SrPd<sub>2</sub>Si<sub>2</sub>, (100) slab, thickness ≈ 8 Å | vdW-DF-cx | work function Φ 3.50 eV
orthorhombic Zr<sub>2</sub>Sn(100) (Pnma, No. 62), d<sub>slab</sub> = 5.9 Å | GGA-PBEsol | work function Φ 3.87 eV
monoclinic RhAsP (P2<sub>1</sub>/c, No. 14) | TPSS (remark: doubtful) | average electron effective mass 1.67 m0
tetragonal La<sub>4</sub>HfAs<sub>5</sub>(100) (I4, No. 79), d<sub>slab</sub> = 4.7 Å | r²SCAN | D(E) averaged from about 0.2 eV below to about 0.2 eV above E<sub>F</sub> 0.614 states/eV per atom
cubic MgY<sub>3</sub>C (Pm-3m, No. 221), neutral vacancy on the magnesium sublattice (VMg), supercell size: 40 atoms | r²SCAN | average outward breathing displacement of the defect's nearest neighbours 0.054 Å | maximum change in position of a host atom 0.054 Å
orthorhombic MgRuGa(100) (Amm2, No. 38), d<sub>slab</sub> = 10.5 Å | LDA | calculated energy gap 0.00 eV
cubic NbMnFeAl (F-43m, No. 216) | LDA (remark: doubtful: it includes the strain energy of another functional's geometry) | ΔE<sub>f</sub> -0.34 eV per atom
tetragonal Zr<sub>2</sub>MnIr<sub>2</sub>CuAl<sub>2</sub> (P-4m2, No. 115), platinum-on-iridium substitution (PtIr) (site 1 of 2), 1 of 8 replaced | HSE | D(E) averaged from about 0.4 eV below to about 0.4 eV above E<sub>F</sub> 0.254 states/eV per atom
orthorhombic Zr<sub>6</sub>AlCrO<sub>2</sub> (Amm2, No. 38) | HSE12s | calculated energy gap 0.00 eV
ThCr2Si2-type BaRh2As2 (I4/mmm), (101) surface, 7.7 Å film | r²SCAN | work function Φ 3.75 eV
AgIn3P2Te2 (P-4m2), Ge substituting for P, 1 in 8 | GGA-PBEsol | substitution energy 0.77 eV
tetragonal MgCu<sub>4</sub>P<sub>2</sub>(001) (P4<sub>2</sub>/mnm, No. 136), d<sub>slab</sub> = 7.4 Å | MACE-MPA-0 (machine-learned potential) | surface energy γ 0.79 J/m^2